crystal; symmetry; theory; result
Li4AlAsO6; C2; r2SCAN meta-GGA; "NN As–O separation 1.84 Å; NN Al–O separation 1.90 Å; NN Li–O separation 1.99 Å"
Y3Mg2Ag3; Immm; r2SCAN meta-GGA; "NN Mg–Ag separation 2.85 Å; NN Y–Ag separation 3.09 Å"
K2PdPtBr6; Fm-3m; r2SCAN+rVV10; "NN Pt–Br separation 2.55 Å; NN Pd–Br separation 2.62 Å; NN K–Br separation 3.66 Å"
Sc5Se4S; Immm; r2SCAN meta-GGA; "NN Sc–S separation 2.58 Å; NN Sc–Se separation 2.71 Å"
HfCu4Al8; I4/mmm; r2SCAN meta-GGA; "shortest Cu–Cu distance 2.51 Å; NN Cu–Al separation 2.52 Å; NN Hf–Al separation 2.98 Å"
Zr2Ni2Al; P4/mbm; r2SCAN meta-GGA; "shortest Ni–Ni distance 2.51 Å; NN Zr–Ni separation 2.58 Å; NN Ni–Al separation 2.76 Å"
Mg2Pd5; C2/c; r2SCAN meta-GGA; NN Mg–Pd separation 2.67 Å
U3Ni5Al19; Cmcm; r2SCAN meta-GGA; "NN Ni–Al separation 2.35 Å; shortest Al–Al distance 2.60 Å; NN U–Al separation 3.05 Å"
CaMgPuO6; P-31c; r2SCAN meta-GGA; "NN Pu–O separation 1.96 Å; NN Mg–O separation 2.07 Å; NN Ca–O separation 2.38 Å"
Mg6NiCoO8; P4/mmm; r2SCAN+U; "NN Ni–O separation 2.08 Å; NN Mg–O separation 2.09 Å; NN Co–O separation 2.10 Å"
Sr2Pd4CuSb3; P-4m2; r2SCAN meta-GGA; "NN Pd–Cu separation 2.61 Å; NN Pd–Sb separation 2.61 Å; NN Sr–Cu separation 3.46 Å"
K2FePuO6; Fm-3m; r2SCAN+U; "NN Pu–O separation 2.01 Å; NN Fe–O separation 2.02 Å; NN K–O separation 2.85 Å"
Mg30ZnTiO32; P4/mmm; r2SCAN+U; "NN Mg–O separation 2.05 Å; NN Zn–O separation 2.12 Å; NN Ti–O separation 2.17 Å"
ordered Ta4.5Nb0.5Se0.5S1.5; P4mm; r2SCAN+rVV10; "NN Nb–S separation 2.52 Å; NN Ta–S separation 2.53 Å; NN Ta–Se separation 2.65 Å; shortest Ta–Ta distance 2.84 Å"
C16H17IN2O3; P-1; r2SCAN+rVV10; NN C–I separation 2.09 Å
BaCuIrO5; P-1; r2SCAN meta-GGA; "NN Cu–O separation 1.84 Å; NN Ir–O separation 1.88 Å; NN Ba–O separation 2.67 Å"